In the lab, CuGaTe2 (I-42d) shows a band gap of 1.18 eV (chalcopyrite). HSE06+D3 gives chalcopyrite copper gallium ditelluride a calculated bandgap energy of 1.58 eV.
r2SCAN predicts that the (11-23) Ca₂Ti₃O₈ surface (#166) has a specific surface energy of 1.05 J m⁻².
a learned potential, harmonic, on a structure that the potential relaxed and DFT didn't gives Cu₂BeO₃ (#59) a lowest zone-center optical phonon frequency (MLIP, imaginary shown as negative) of -327 1/cm, a ML-potential frequency of the top Gamma-point phonon excluding the LO shift of 922 1/cm, a lowest phonon frequency at cell-doubling wavevectors from a machine-learning potential (negative if imaginary) of -326 1/cm, a wavenumber of the largest imaginary mode from a machine-learned force field (written as negative, 0 if absent) of -327 1/cm and a highest phonon wavenumber calculated with a machine-learning force field of 922 1/cm.
the Bethe-Salpeter equation for an X-ray absorption spectrum (on r²SCAN's bands) gives (OF2)(PF5) (P-1) a BSE absorption cross-section at the first O K-edge peak of 10.26 Mb.